First-principles data

formula  symmetry  case  method  density of states N(E) averaged over approximately EF ± 0.2 eV [states/eV per atom]
rhombohedral CrTa2V3  R-3m  using the Zr2V3Cr cell parameters  HSE  0.440